Simulation summary

Task: estimate the DFT (PBEsol) result for AuAs in P21/m (on the lattice of AuSb).
Answer: density of states within about 0.2 eV of the Fermi energy 0.444 states/eV per atom and Fermi-surface average of v_F 6.851 10⁵ m/s

Task: estimate the PET-OMat-S+D3(BJ) (machine-learned potential) result for Be2Cd3SeTe4 in I-4m2.
Answer: E_f -0.32 eV per atom

Q: What does DFT (PBEsol) give for LaYAuGe in Amm2 (on the lattice of LaYRhGe)?
A: The density of states within about 0.2 eV of the Fermi energy is 0.697 states/eV per atom, the Fermi-surface average of v_F is 3.226 10⁵ m/s, the direction-averaged Drude plasma frequency is 3.186 eV and the (ρλ)_avg over directions is 17.77 10⁻¹⁶ Ω m².

Q: What does MACE-MPA-0 (machine-learned potential) give for RuZnGaAl in F-43m (remark: without LO-TO splitting)?
A: The highest Γ-point phonon frequency is 260 cm⁻¹.

Task: estimate the r2SCAN meta-GGA result for ZrRhSb in F-43m.
Answer: calculated bandgap 1.30 eV

Q: What does HSE06 hybrid DFT give for In2LaKI5Cl in P1 (remark: without LO-TO splitting)?
A: The highest Γ-point phonon frequency is 219 cm⁻¹.

Task: estimate the MS1 result for ScGe2TaO6 in Amm2.
Answer: conduction-band effective mass 0.59 m0

Q: What does DFT (PBEsol) give for ZnCuMg in Pm (remark: without LO-TO splitting)?
A: The highest Γ-point phonon frequency is 301 cm⁻¹.

Task: estimate the AM05 result for Mn4Al3GaGe4 in I4mm.
Answer: density of states within about 0.4 eV of the Fermi energy 0.594 states/eV per atom, spin polarization P close to the Fermi level -41.70 % and highest spin magnetic moment among all atomic sites 1.680 μ_B

Task: estimate the rev-vdW-DF2 result for BiSnO2Cl in I4mm.
Answer: mean atomic volume 18.9 Å³/atom

Task: estimate the DFT (PBEsol) result for ScLiK2I5Br in Cm.
Answer: mean atomic volume 35.0 Å³/atom

Task: estimate the DD-RSH-CAM result for SnCdGe2O6 in R3.
Answer: calculated direct band gap 3.577 eV

Task: estimate the r2SCAN meta-GGA result for NiAg2W in P4/mmm.
Answer: mean atomic volume 15.3 Å³/atom

Task: estimate the SOGGA result for AgHg3 in Cmmm.
Answer: minimum optical phonon frequency ω_min at the Γ point (imaginary modes negative) 35.76 cm⁻¹

Q: What does r²SCAN+rVV10 give for Mo4TeSSe6 in Cm?
A: The harmonic mean of the directional hole effective masses is 0.964 m0 and the ΔH_mix relative to Mo2SSe3 (C2/m) and Mo2TeSe3 (C2/m) is 2.641 meV/atom.

Q: What does r2SCAN meta-GGA give for HfZr4Zn in P4/mmm?
A: The E_f is -0.07 eV per atom.

Task: estimate the r2SCAN meta-GGA result for AlInBP3 in Pmn21.
Answer: minimum optical phonon frequency ω_min at the Γ point (imaginary modes negative) 64.48 cm⁻¹, average lattice thermal conductivity at 300 K 17.99 W/m-K and κ_l,avg (300 K, no isotope scattering) 18.07 W/m-K

Q: What does PET-OMat-S (machine-learned potential) give for Sn3GeSi6 in R3m?
A: The minimum optical phonon frequency ω_min at the Γ point (imaginary modes negative) is 40.14 cm⁻¹.

Q: What does rev-vdW-DF2 give for AlIn3 in P63/mmc?
A: The density of states within about 0.4 eV of the Fermi energy is 0.464 states/eV per atom.

Task: estimate the BEEF-vdW result for Ni8MoCr in P4/m.
Answer: mean atomic volume 11.4 Å³/atom

Q: What does DFT (PBEsol) give for ScCaTeSe in R3m?
A: The ρ(300 K) is 39.0 uOhm cm.

Q: What does r2SCAN meta-GGA give for CuBa2O2F2 in I4/mmm?
A: The minimum optical phonon frequency ω_min at the Γ point (imaginary modes negative) is 83.59 cm⁻¹.

Q: What does r2SCAN meta-GGA give for ScKS2 in R-3m (remark: without LO-TO splitting)?
A: The highest Γ-point phonon frequency is 336 cm⁻¹.

Q: What does r²SCAN+D3(BJ)-ATM give for Al2CuPd in P4/mmm?
A: The E_f is -0.57 eV per atom.